Calculated properties

At the a collision-limit estimate on ωB97M(2)//PBE0-D3(BJ) level, the gas-phase reaction ZnClI → ZnCl + I (remark: not checked against measurements) shows a log10 of the upper limit to the high-pressure-limit rate constant (s⁻¹) at 200 °C of -18.7, a log10 of the upper limit to the high-pressure-limit rate constant (s⁻¹) at 300 °C of -12.6 and a log10 of the upper limit to the high-pressure-limit rate constant (s⁻¹) at 400 °C of -8.2. At the DFT (PBEsol) level, one adsorbed F atom on an Cu(110) substrate (remark: not checked against measurements) shows an adsorption energy relative to the free atom (negative = bound) of -4.468 eV. At the hybrid DFT (HSE06) level, a Mn atom occupying a Hf lattice site in monoclinic HfO2 (P2_1/c, monoclinic) (total spin moment of 4 μB in the -1 charge state and 5 μB in the -2 charge state) (remark: such values missed their lab check) shows a PL FWHM (0 K, electron capture, initial charge -1) of 0.65 eV. At the RPBE-D3//r2SCAN+rVV10 level, SiHMe3 adsorbed on Si(111), with one H on each top Si atom (undissociated, 0.87 molecules/nm²) (remark: not checked against measurements) shows an electronic adsorption energy ΔE_ads, exothermic negative of -0.28 eV. At the ωB97M-V//r2SCAN+rVV10 level, AlMe2Cl adsorbed on bare bixbyite Y2O3(111) (undissociated, 0.52 molecules/nm²) (remark: not checked against measurements; partly dissociated, with a bond stretched by over 18%; counts from the monomer, though the vapour can be largely dimers) shows an electronic adsorption energy ΔE_ads, exothermic negative of -3.75 eV. According to r2SCAN-D4//ωB97X-D3(BJ), the gas-phase reaction MoCl5 + SiF(OH)(OSiH3)2 → Mo(OSiF(OSiH3)2)Cl4 + HCl (second reactant: a molecular model of a silanol beside a fluoride; surface modeled: silica) (remark: not checked against measurements) has a H(TS) − H(separated reactants) at 298 K on the doublet (S = 1/2) surface of -5.3 kJ/mol. According to DFT (PBEsol), Ni in an interstitial position in hexagonal GaN (in the most stable geometry along its diffusion pathway) (remark: not checked against measurements) has a relaxation volume in charge state 0 of 12.5 Å^3. According to ωB97M-V/SMD//B3LYP-D4, the reaction in water with NH3 and Si(OH)3(OAl(OH)2(H2O)) as reactants and Si(OH)4 and Al(OH)2(NH2)(H2O) as products (solutes in molecular (undissociated) form, 1 M in pure water, implicit solvation only) (remark: checked against only a few measurements) has a Gibbs free energy of reaction at 25 °C of -9.0 kJ/mol and an electronic reaction energy ΔE of 0.2 kJ/mol. According to DFT (PBEsol), a single Al vacancy on Al3Hf(101) (D0_22 phase, Al termination) (without reconstruction, thermodynamically most stable termination) (remark: not checked against measurements) has an effective formation energy, measured from the perfectly stoichiometric bulk crystal at 300 °C of 0.25 eV. At the PBE0-D3(BJ)//ωB97X-D3(BJ) level, gaseous ZrCp(OH)⁻ (quartet, anion of: (cyclopentadienyl)(hydroxo)zirconium) (remark: a ground state's spin is unsure) shows an electronic energy difference E(doublet) − E(quartet) of 0.09 eV. At the rev-vdW-DF2 level, ruthenium incorporated at one Al lattice site 1.1 Å beneath the Al3Ti(110) surface (Al-terminated) (remark: this method missed its lab check on pure metals) shows a substitution energy of Ru for Al relative to bulk Ru and bulk Al of 0.05 eV and a ΔE_seg (this site minus the equivalent site at 4.0 Å depth) of -0.76 eV. At the HSE06 on r2SCAN+rVV10 geometries level, antipolar orthorhombic (Pbca) HfO2 doped with 18.8 cat.% Sb, charge-compensated by oxygen vacancies on 4.69% of the O sites (zero stress, one Hf26Sb6O61 special quasirandom structure (SQS)) (remark: not checked against measurements; a more distorted form of the stress-free antipolar phase is lower) shows a calculated energy band gap (counting any defect levels) of 3.0 eV. According to hybrid DFT (HSE06), a N-on-Si antisite in β-Si3N4 (charge 0, spin 1/2, about C1 symmetry, nucleus: Si with 4 N at 1.72 to 1.79 Å, 2.76 Å from the atom with the most spin) (remark: the isotropic part lacks core polarization) has a smallest-magnitude principal value of the ²⁹Si hyperfine tensor of -2.54 MHz, a ²⁹Si principal hyperfine coupling constant (intermediate in magnitude) of -3.25 MHz and a largest-magnitude principal value of the ²⁹Si hyperfine tensor of -7.41 MHz. According to hybrid DFT (HSE06), F on O's site next to a vacancy of O in β-Ga2O3 (C2/m) (in the lowest form on its migration path) (remark: the pair may not be bound; a rival form or path lies close; not checked against measurements) has an Ω_rel for q = +3 with EF at the valence-band maximum of 7.8 Å^3 and a relaxation volume for q = +3, EF at the CBM of 30.0 Å^3. At the r2SCAN+rVV10 level, the etch step (*Ge)(*GeH)(*Si)SiF + HF(g) → (*Ge)(*GeH)SiF2 + *SiH (HF breaking the Si-Si back bond) on H/Si0.5Ge0.5(100)-(2×1) at a coverage of one H on each dimer atom (reactant geometry at Si: r(Si–F) = 1.61, r(Si–Si) = 2.36, r(Si–Ge) = 2.40 and 2.46 Å, scissile bond 2.36 Å, A_cell = 1.22 nm²) (remark: this method missed its lab check on barriers; one random arrangement of the alloy) shows an activation barrier relative to the adsorbed reactants of 1.55 eV, a transition-state energy minus the sum of the isolated reactant energies of 1.16 eV and a ΔE‡_rev of 2.14 eV. At the hybrid DFT (HSE06) level, an O vacancy in a stack of orthorhombic Hf0.5Zr0.5O2 sandwiched between TiN(111) electrodes with an O excess of 5.6 nm⁻² (in o-Hf0.5Zr0.5O2, 4.1 Å from the electrode surface plane at interface 1, 2 Hf + 2 Zr site coordination, areal density 6.3×10¹³ cm⁻²) (remark: one site in one model; includes a false magnetism of the electrode) shows a change in the electrode's Bader electron count caused by the defect of -0.47 and a closest Hf-Hf approach across the vacancy of 3.28 Å. According to ωB97M-V//ωB97X-D3(BJ), the gas-phase dissociative ionization e⁻ + Si(iBu)Cl3 → Si(iBu)Cl2⁺ + Cl + 2 e⁻ (remark: not checked against measurements) has a thermodynamic threshold (T = 0 K) of 11.65 eV. According to r2SCAN-D4//ωB97X-D3(BJ), the gas-phase dissociative electron attachment e⁻ + HCOF → CHF + O⁻ (remark: not checked against measurements) has a thermodynamic threshold (T = 0 K) of 6.62 eV. According to r2SCAN+rVV10, the reaction BH* → B* + H* (decomposition of an adsorbed fragment; the group's H moves to a surface Ge atom that is bonded to its site) bridging neighbouring atoms of two dimers in one row (Ge and Ge) on clean Ge(001)-(2×1) apart from the reaction site (A = 2.56 nm² per surface cell) (remark: this method missed its lab check on barriers; a higher saddle may lie on the way; other bonds change too; the surface rearranged as it relaxed) has an E_act of 1.97 eV and a backward reaction barrier of 1.16 eV. According to rev-vdW-DF2, the reaction Co(CH3NC(CH3)NCH2)* → Co* + CH3NC(CH3)NCH2* on Co/Si-terminated CoSi(100) precovered with 6.8 SiCl per nm² (in-plane cell area 1.17 nm²) (remark: this method missed its lab check on clean surfaces' barriers; the layer has a lower arrangement that the search missed; the saddle has no imaginary mode on a rigid slab; the layer rearranges into a lower form than its reference; it binds differently on the clean surface) has a coverage-induced shift of the transition-state energy from its clean-surface value, both relative to the gas phase of -0.26 eV. At the rev-vdW-DF2//r2SCAN+rVV10 level, the reaction Zr* + 4 F* + 4 Hacac(g) → Zr vacancy + Zr(acac)4(g) + 4 HF(g) at a top Zr atom (originally bonded to 6 F) on (100) face of β-ZrF4 (surface area of 1.54 nm² per cell) (remark: r2SCAN+rVV10 missed its lab check on which materials etch) shows an overall energy of reaction per atom etched of 3.00 eV. At the r2SCAN+rVV10//rev-vdW-DF2 level, the reaction C2H2* → 2 CH* on Rh(111) precovered with 4.0 I per nm² (1.01 nm² cell) (remark: the same calculation in rev-vdW-DF2 missed its lab check on clean surfaces' barriers; any barrier to entering the layer is left out; only an estimate, as no saddle converged; the slab's lower magnetic state isn't used) shows a transition-state energy referenced to the vapour-phase reactant of -2.01 eV. At the HSE06 on r2SCAN geometries level, a Zn atom (neighbours O at 1.97, 1.97 and 2.07 Å; nearest metal Ga at 2.79 Å; 1.37 Å from the defect) at an O vacancy (charge +1; the missing O was bonded to 1 Ga and 3 Zn; nearest metals Zn at 1.4 Å, Ga at 1.6 Å, Ga at 3.2 Å, Zn at 3.2 Å and Ga at 3.6 Å) in amorphous InGaZnO_x (In/Ga/Zn molar ratio 1/3/2) (remark: a learned potential made the glass; this form is never the stable one in HSE06) shows an integrated s spin density within the atom's PAW sphere of 0.078 electrons, a p-electron spin moment of the atom within its PAW sphere of 0.066 electrons and a spin-up minus spin-down d occupation in the atom's PAW sphere of 0.005 electrons. According to rev-vdW-DF2//r2SCAN+rVV10, MeOH adsorbed on α-cristobalite SiO2(101) with 4.9 single silanols per nm² (undissociated, 0.61 molecules/nm²) (remark: the same calculation in r2SCAN+rVV10 missed its lab check) has an electronic adsorption energy ΔE_ads, exothermic negative of -0.78 eV. According to PBEsol on rescaled r2SCAN geometries, an unsupported (111) film with a thickness of 1.09 nm, made of RuSi (Pm-3m, cubic) (13 atomic layers thick, Si-terminated top and bottom, current in the [1-21] direction at 300 K) (remark: not checked against measurements) has a ballistic conductance per unit width at E − EF = -0.2 eV of 8.57 G₀/nm, a ballistic conductance per unit width at E − EF = -0.1 eV of 7.84 G₀/nm, a ballistic conductance per unit width at E − EF = +0.1 eV of 6.53 G₀/nm and a ballistic conductance per unit width at E − EF = +0.2 eV of 6.17 G₀/nm. According to transition-state theory on RPBE//r2SCAN+rVV10, the reaction H* + H* → H2(g) (recombinative desorption) at neighbouring atoms of two dimers in one row (Si-H and Si-H) on H-covered Si(001)-2×1, with one Sb atom just under the site (2.36 nm² cell) (remark: r2SCAN+rVV10 missed its lab check on barriers; its electronic state is in doubt) has a log10 of the rate coefficient for crossing the barrier, in s⁻¹, at 400 °C of 3.3, a log10 of the rate coefficient for crossing the barrier, in s⁻¹, at 600 °C of 5.6, a log10 of the rate coefficient for crossing the barrier, in s⁻¹, at 800 °C of 7.0 and a log10 of the rate coefficient for crossing the barrier, in s⁻¹, at 1000 °C of 8.0. At the scalar-relativistic CCSD(T) level, a neutral Li atom interacting with a neutral Ga atom in vacuum (lowest-lying state found, classical elastic scattering, repulsive part of the interaction, vs. relative kinetic energy) (remark: not checked against measurements) shows a σm at 100 eV of 1.63 Å², a σm at 300 eV of 0.823 Å², a σm at 1000 eV of 0.324 Å² and a σm at 3000 eV of 0.124 Å². According to r2SCAN+rVV10 with HSE06 band edges, Co in an interstitial position in tungstenite (WS2) (P6_3/mmc, hexagonal) (remark: a lower state may be missing; such peaks were too low in GaN) has a PL band maximum ħω_max for radiative capture of a VBM hole in charge state -1 of 0.79 eV. According to a collision-limit estimate on PBE0-D3(BJ), the gas-phase reaction Ti(OMe)4 → Ti(OMe)3 + OMe (remark: not checked against measurements) has a log10 of the upper limit to the high-pressure-limit rate constant (s⁻¹) at 200 °C of -20.2, a log10 of the upper limit to the high-pressure-limit rate constant (s⁻¹) at 300 °C of -13.0 and a log10 of the upper limit to the high-pressure-limit rate constant (s⁻¹) at 400 °C of -8.0. At the r2SCAN+rVV10 level, a Zn atom (bonded to 2 C, and to O and Zn of the surface) of intact adsorbed ZnEt2 on bare non-crystalline InGaZnO4 (coverage 0.86 × 10¹⁴ cm⁻²) (remark: one small patch, and a learned potential made the glass; at best metastable, as a reacted form is lower) shows a shortest Zn-C bond distance of 1.95 Å, a largest bonded Zn–C distance of 2.11 Å, a Zn–O bond length to the surface of 2.08 Å, an adsorbate–surface Zn–Zn bond length of 2.61 Å and a vertical position with respect to the top non-H surface atom prior to adsorption of 0.5 Å. At the LAK on r2SCAN geometries level, a Ga atom (bonded to 4 O and 1 H; to 5 O without the defect; 1.91 Å from the defect) at an O vacancy holding two H (charge 0; as two H on metals; the missing O was bonded to 4 Ga; nearest metals Ga at 1.6 Å, Ga at 2.1 Å, Ga at 2.3 Å, Ga at 2.3 Å and Ga at 3.2 Å) in amorphous InGaO_x (In/Ga = 1/2) (remark: such values missed their lab check; a learned potential made the glass) shows a ⁷¹Ga QCC (C_Q) of 15.8 MHz. According to DFT (r2SCAN), Ge (Fd-3m) with Te on 0.463% of the Ge sites (2.0×10²⁰ cm⁻³) (periodic array of neutral dopants, at the undoped r2SCAN lattice, no spin-orbit coupling, conduction band edge taken at L) (remark: not checked against measurements; its carriers are neither clearly free nor bound) has a conduction valley offset ΔEΓ from the band edge (undoped host) of -0.062 eV, a change from undoped to doped in the band-edge-referenced energy of the conduction valley at k = 0 of -0.007 eV, an Ec(0.81 ΓX) − E_CBM in the undoped host of 0.346 eV and a change from undoped to doped in the band-edge-referenced energy of the conduction valley 0.81 of the way from the zone centre to X of -0.003 eV.